Calculated properties

thermal ALD of CoSi with an Co[iPrNC(CH3)NiPr]2 half-cycle followed by a SiH$_2$I$_2$ half-cycle on Co/Si-terminated CoSi(100), doses: 10 Pa for 2 s then 100 Pa for 10 s, with 5 s purges, iPr-amd: N,N'-diisopropylacetamidinate; a mean-field microkinetic model on r2SCAN+rVV10//rev-vdW-DF2 (worse than guessing on published processes) (remark: this model missed its lab check; growth from the precursor alone may be false; the precursor already loosens a ligand as it lands; the model has no sink for the precursor's carbon, so any that stays limits growth; some by-products' volatility is assumed; the precursor may be bound too weakly, as this method favours another spin; the slab's lower magnetic state isn't used; no growth of CoSi, with solid SiC favoured; that may be false, as this functional puts deposition too far uphill; a gap in growth may be false, as a full layer can jam in the model); net Co atom uptake per ALD cycle at 300 °C: 0.0074 atoms/nm²; net Si atom uptake per ALD cycle at 300 °C: 0.015 atoms/nm²